{"compound": "AgAu8", "system": "(110) slab, slab thickness ca. 12 Å, Miller indices {100} in the underlying cubic lattice, Cu substitution at the outermost Au positions", "method": "HSE06", "work function φ [eV]": 4.03}
{"compound": "Nb5Si2P", "space_group": "Fmmm", "system": "neutral phosphorus-on-silicon antisite (P_Si), pure-element reservoirs, 32-atom supercell", "method": "r²SCAN+D3(BJ)", "formation energy [eV]": -0.47}
{"compound": "Pb3Ba", "space_group": "R-3m", "system": "(0001) surface, 5.7 Å thin film", "method": "r²SCAN", "density of states within about 0.2 eV of the Fermi energy [states/eV per atom]": 0.479}
{"compound": "BiLa4As2", "space_group": "P21/m", "system": "phosphorus substituting for arsenic (P_As), 1-in-8 replacement", "method": "r²SCAN", "substitutional energy [eV]": -0.06}
{"compound": "ZnAl2GeN4", "space_group": "I-42m", "system": "Bi substituting for Ge, 1 in 5", "method": "r²SCAN", "total spin magnetic moment of the cell [μ_B]": 1, "highest spin magnetic moment among all atomic sites [μ_B]": 0.184}
{"compound": "Sc5NiAg4", "space_group": "P4/mmm", "method": "GGA-PBEsol", "E_f [eV/atom]": -0.33}
{"compound": "Fe2Co3Pt3", "space_group": "Pmmm", "system": "Al substituting for Fe, 1 in 8", "method": "GGA-PBEsol", "substitutional energy [eV]": -1.44}
{"compound": "PtCu2Al", "space_group": "I-4m2", "system": "neutral Cu-on-Al antisite, 32-atom cell", "method": "r²SCAN+SOC", "density of states within about 0.4 eV of the Fermi energy [states/eV per atom]": 0.313}
{"compound": "RhCoMg2Si", "space_group": "Pmc21", "method": "MACE-MPA-0 (machine-learned potential)", "bulk modulus B0 [GPa]": 105}
{"compound": "ScLiI4", "space_group": "C2/m", "system": "ultrathin sheet, thickness of 2 layers", "method": "r²SCAN+D3(BJ)", "remark": "doubtful", "CBM effective mass [mₑ]": 0.84}
{"compound": "iron platinum", "space_group": "Pmma", "method": "r²SCAN", "density of states within about 0.4 eV of the Fermi energy [states/eV per atom]": 0.697, "highest spin magnetic moment among all atomic sites [μ_B]": 3.244, "expt.": "FePt (CuAuI type, P4/mmm): ordered moment = 2.8 μB (for Fe, 300 K, ordered, moment parallel to c, neutron diffraction)"}
{"compound": "Al2ZnY8", "space_group": "P-1", "system": "strontium substituting for yttrium (Sr_Y) (next to 2 Al, 10 Y and 1 Zn), 1-in-24 replacement", "method": "r²SCAN+SOC", "remark": "doubtful: it includes the strain energy of another functional's geometry", "substitutional energy [eV]": 0.70}
{"compound": "GaCu2Pt5", "space_group": "Pbam", "system": "(100) surface, 5.4 Å thin film", "method": "r²SCAN", "surface energy per unit area [J m-2]": 1.95}
{"compound": "Nb3Al8", "space_group": "C2/m", "system": "(100) surface, 13.8 Å film", "method": "GGA-PBEsol", "surface energy per unit area [J m-2]": 2.03}
{"compound": "Mg4Ca5SrBa6", "space_group": "C2/m", "method": "HSE06", "remark": "doubtful: it includes the strain energy of another functional's geometry", "E_f [eV/atom]": -0.03}
{"compound": "D022 tantalum trialuminide", "space_group": "I4/mmm", "system": "palladium substituting for tantalum (Pd_Ta), 1-in-9 replacement", "method": "PET-OMAD-S (machine-learned potential)", "substitutional energy [eV]": -0.07}